Calculated properties

gaseous ZnEt(nBu)⁺, doublet, cation of: butyl(ethyl)zinc by ωB97X-D3(BJ) → Hirshfeld charge of the zinc atom 0.55 e, Hirshfeld charge on the ethyl group 0.10 e, Hirshfeld charge on the butyl ligand 0.35 e, Hirshfeld spin density on Zn 0.06, Hirshfeld spin population on the ethyl ligand 0.34, Hirshfeld spin population on the butyl ligand 0.60
gaseous ZnEt(vinyl)⁻, doublet, anion of: ethyl(vinyl)zinc by ωB97X-D3(BJ) (remark: the ion is at best metastable) → Hirshfeld charge of the zinc atom 0.01 e, Hirshfeld charge on the ethyl group -0.50 e, Hirshfeld partial charge on the CH=CH2 group -0.51 e, Hirshfeld spin density on Zn 0.65, Hirshfeld spin population on the ethyl ligand 0.20, Hirshfeld spin population on the ethenyl ligand 0.16
gaseous ZnH(OiPr)⁺, doublet, cation of: hydrido(isopropoxo)zinc by ωB97X-D3(BJ) → Hirshfeld charge of the zinc atom 0.64 e, Hirshfeld charge on the terminal H atom bonded to the central Zn -0.07 e, total Hirshfeld charge of the OCH(CH₃)₂ fragment 0.43 e, Hirshfeld spin density on Zn 0.03, net Hirshfeld spin population at the lone H ligand of the central Zn 0.00, isopropoxide Hirshfeld spin population 0.98
gaseous ZnCl(NEtMe)⁺, doublet, cation of: chloro(ethylmethylamido)zinc by ωB97X-D3(BJ) → Hirshfeld charge of the zinc atom 0.66 e, Hirshfeld charge of the chlorine atom -0.20 e, Hirshfeld fragment charge q(NEtMe) 0.54 e, Hirshfeld spin density on Zn 0.04, Hirshfeld spin density on Cl 0.00, Hirshfeld spin population of the ethylmethylamido group 0.96